{"compound": "tetragonal TiBaO₃", "space_group": "P4mm", "system": "niobium incorporated on the barium sublattice (Nb_Ba), using elemental reference phases for the atomic chemical potentials", "method": "DFT-HSE06", "remark": "the perfect host is probably unstable at 0 K; a hybrid suits this metal reservoir poorly; not checked against measurements", "ΔHf (EF = E_VBM + Eg/2) [eV]": 0.31, "most stable charge state with the Fermi level at midgap [e]": 3, "E_f(q = +3, EF = E_VBM) [eV]": -4.71, "E_f(q = +2, EF = E_VBM) [eV]": -2.29, "E_f(q = +1, EF = E_VBM) [eV]": 1.00}
{"compound": "zincite (ZnO)", "system": "phosphorus incorporated on the oxygen sublattice (P_O), using elemental reference phases for the atomic chemical potentials", "method": "r2SCAN with HSE06 band edges", "remark": "an unsure finite-size correction; not checked against measurements", "ΔHf (EF = E_VBM + Eg/2) [eV]": 4.51, "most stable charge state with the Fermi level at midgap [e]": 3}
{"compound": "MgZn7Se8", "space_group": "F-43m", "system": "F on Se's site, an ordered alloy, on the 16e site with 3 Zn + 1 Mg neighbours at a mean 2.47 Å, with the pure elements as reservoirs", "method": "r2SCAN with HSE06 band edges", "remark": "not checked against measurements", "ΔHf (EF = E_VBM + Eg/2) [eV]": -1.82, "most stable charge state with the Fermi level at midgap [e]": 1}
{"compound": "wurtzite CdS", "space_group": "P63mc", "system": "Mn on Cd's site, with the pure elements as reservoirs", "method": "rev-vdW-DF2 with HSE06 band edges", "remark": "not checked against measurements", "ΔHf (EF = E_VBM + Eg/2) [eV]": -0.02, "most stable charge state with the Fermi level at midgap [e]": 0.00}
{"compound": "monoclinic As₂Se₃", "system": "iodine incorporated on the selenium sublattice (I_Se), at the 4e position coordinated by 2 As atoms, mean bond length 2.43 Å, using elemental reservoirs", "method": "DFT-HSE06", "remark": "not checked against measurements", "ΔHf (EF = E_VBM + Eg/2) [eV]": 0.93, "most stable charge state with the Fermi level at midgap [e]": 1, "E_f(q = +1, EF = E_VBM) [eV]": -0.09, "E_f(q = 0, EF = E_VBM) [eV]": 1.07, "E_f(q = -1, EF = E_VBM) [eV]": 2.79}
{"compound": "MgZnSe2", "space_group": "P-4m2", "system": "interstitial Fe, an ordered alloy, with the pure elements as reservoirs", "method": "r2SCAN+rVV10 with HSE06 band edges", "remark": "a lower state may be missing; not checked against measurements", "ΔHf (EF = E_VBM + Eg/2) [eV]": 2.01, "most stable charge state with the Fermi level at midgap [e]": 1}
{"compound": "cubic AlGa₃P₄", "space_group": "P4̄3m", "system": "vanadium incorporated on the aluminum sublattice, ordered alloy, chemical potentials referenced to the elemental phases", "method": "rev-vdW-DF2 with HSE06 band edges", "remark": "not checked against measurements", "ΔHf (EF = E_VBM + Eg/2) [eV]": 1.65, "most stable charge state with the Fermi level at midgap [e]": 0.00}
{"compound": "c-BN", "system": "calcium incorporated on the boron sublattice (Ca_B), using elemental reference phases for the atomic chemical potentials", "method": "r2SCAN with HSE06 band edges", "remark": "not converged with the cell's size; not checked against measurements", "ΔHf (EF = E_VBM + Eg/2) [eV]": 10.20, "most stable charge state with the Fermi level at midgap [e]": -1}
{"compound": "rock-salt PbSe", "space_group": "Fm-3m", "system": "Sb on Se's site, with the pure elements as reservoirs", "method": "DFT-HSE06", "remark": "not checked against measurements", "ΔHf (EF = E_VBM + Eg/2) [eV]": 1.67, "most stable charge state with the Fermi level at midgap [e]": -1, "E_f(q = 0, EF = E_VBM) [eV]": 2.00, "E_f(q = -1, EF = E_VBM) [eV]": 2.03}
{"compound": "orthorhombic Si₂CN₄", "space_group": "Aea2", "system": "palladium incorporated on the silicon sublattice (Pd_Si), using elemental reference phases for the atomic chemical potentials", "method": "DFT-HSE06", "remark": "a hybrid suits this metal reservoir poorly; not checked against measurements", "ΔHf (EF = E_VBM + Eg/2) [eV]": 7.04, "most stable charge state with the Fermi level at midgap [e]": -1, "E_f(q = +1, EF = E_VBM) [eV]": 8.03, "E_f(q = 0, EF = E_VBM) [eV]": 8.39, "E_f(q = -1, EF = E_VBM) [eV]": 9.93, "E_f(q = -2, EF = E_VBM) [eV]": 12.96}
{"compound": "alpha-Bi₂Te₃", "system": "tin incorporated on the tellurium sublattice (Sn_Te), at the 6c position surrounded by 3 Bi and 2 Te atoms at 3.36 Å on average, taking μ from the elemental phases", "method": "rev-vdW-DF2 with HSE06 band edges", "remark": "not checked against measurements", "ΔHf (EF = E_VBM + Eg/2) [eV]": 1.18, "most stable charge state with the Fermi level at midgap [e]": -1}
{"compound": "luzonite-type AlGa₃As₄", "system": "platinum incorporated on the gallium sublattice (Pt_Ga), ordered alloy, chemical potentials referenced to the elemental phases", "method": "rev-vdW-DF2 with HSE06 band edges", "remark": "not checked against measurements", "ΔHf (EF = E_VBM + Eg/2) [eV]": 1.90, "most stable charge state with the Fermi level at midgap [e]": 0.00}
{"compound": "tetragonal HfSiO₄", "space_group": "I4₁/amd", "system": "niobium incorporated on the silicon sublattice (Nb_Si), using elemental reference phases for the atomic chemical potentials", "method": "rev-vdW-DF2 with HSE06 band edges", "remark": "not converged with the cell's size; not checked against measurements", "ΔHf (EF = E_VBM + Eg/2) [eV]": 2.65, "most stable charge state with the Fermi level at midgap [e]": 1}
{"compound": "monoclinic Al₇GaN₈", "space_group": "Cm", "system": "silver in an interstitial position (Agᵢ), ordered alloy, chemical potentials referenced to the elemental phases", "method": "rev-vdW-DF2 with HSE06 band edges", "remark": "a lower state may be missing; not checked against measurements", "ΔHf (EF = E_VBM + Eg/2) [eV]": 7.64, "most stable charge state with the Fermi level at midgap [e]": 1}
{"compound": "cubic Al₃GaP₄", "space_group": "P4̄3m", "system": "platinum incorporated on the gallium sublattice (Pt_Ga), ordered alloy, chemical potentials referenced to the elemental phases", "method": "DFT-HSE06", "remark": "a hybrid suits this metal reservoir poorly; not checked against measurements", "ΔHf (EF = E_VBM + Eg/2) [eV]": 2.07, "most stable charge state with the Fermi level at midgap [e]": 0.00, "E_f(q = +1, EF = E_VBM) [eV]": 1.48, "E_f(q = 0, EF = E_VBM) [eV]": 2.07, "E_f(q = -1, EF = E_VBM) [eV]": 3.35, "E_f(q = -2, EF = E_VBM) [eV]": 5.20}
{"compound": "wurtzite InN", "system": "silver incorporated on the indium sublattice (Ag_In), using elemental reference phases for the atomic chemical potentials", "method": "r2SCAN with HSE06 band edges", "remark": "an unsure finite-size correction; not checked against measurements", "ΔHf (EF = E_VBM + Eg/2) [eV]": 4.33, "most stable charge state with the Fermi level at midgap [e]": 1}
{"compound": "orthorhombic Sb2Se3", "space_group": "Pnma", "system": "interstitial Ag, with the pure elements as reservoirs", "method": "rev-vdW-DF2 with HSE06 band edges", "remark": "a lower state may be missing; not checked against measurements", "ΔHf (EF = E_VBM + Eg/2) [eV]": 0.56, "most stable charge state with the Fermi level at midgap [e]": 1}
{"compound": "macedonite (TiPbO₃)", "system": "beryllium incorporated on the lead sublattice (Be_Pb), using elemental reference phases for the atomic chemical potentials", "method": "rev-vdW-DF2 with HSE06 band edges", "remark": "not checked against measurements", "ΔHf (EF = E_VBM + Eg/2) [eV]": -1.44, "most stable charge state with the Fermi level at midgap [e]": 0.00}
{"compound": "rhombohedral Bi₂Se₃", "space_group": "R3̄m", "system": "carbon incorporated on the bismuth sublattice (C_Bi), using elemental reference phases for the atomic chemical potentials", "method": "r2SCAN+rVV10 with HSE06 band edges", "remark": "not checked against measurements", "ΔHf (EF = E_VBM + Eg/2) [eV]": 4.25, "most stable charge state with the Fermi level at midgap [e]": 1}
{"compound": "cubic Al₃InP₄", "space_group": "P4̄3m", "system": "gallium incorporated on the indium sublattice (Ga_In), ordered alloy, chemical potentials referenced to the elemental phases", "method": "r2SCAN with HSE06 band edges", "remark": "not checked against measurements", "ΔHf (EF = E_VBM + Eg/2) [eV]": -0.35, "most stable charge state with the Fermi level at midgap [e]": 0.00}
{"compound": "ZrHfO₄", "space_group": "P1̄", "system": "rhodium incorporated on the zirconium sublattice (Rh_Zr), ordered alloy, chemical potentials referenced to the elemental phases", "method": "r2SCAN with HSE06 band edges", "remark": "not checked against measurements", "ΔHf (EF = E_VBM + Eg/2) [eV]": 9.42, "most stable charge state with the Fermi level at midgap [e]": -1}
{"compound": "cubic CeO₂", "system": "potassium incorporated on the cerium sublattice (K_Ce), using elemental reference phases for the atomic chemical potentials", "method": "r2SCAN with HSE06 band edges", "remark": "not checked against measurements", "ΔHf (EF = E_VBM + Eg/2) [eV]": 10.09, "most stable charge state with the Fermi level at midgap [e]": -3}
{"compound": "wurtzite CdSe", "space_group": "P63mc", "system": "vanadium (V, which isn't a vacancy) on Cd's site, with the pure elements as reservoirs", "method": "DFT-HSE06", "remark": "a hybrid suits this metal reservoir poorly; not checked against measurements", "ΔHf (EF = E_VBM + Eg/2) [eV]": -0.83, "most stable charge state with the Fermi level at midgap [e]": 1, "E_f(q = +1, EF = E_VBM) [eV]": -1.63, "E_f(q = 0, EF = E_VBM) [eV]": -0.36}
{"compound": "cubic Al₃InAs₄", "space_group": "P4̄3m", "system": "zinc in an interstitial position (Znᵢ), ordered alloy, chemical potentials referenced to the elemental phases", "method": "r2SCAN with HSE06 band edges", "remark": "a lower state may be missing; not checked against measurements", "ΔHf (EF = E_VBM + Eg/2) [eV]": 2.06, "most stable charge state with the Fermi level at midgap [e]": 2}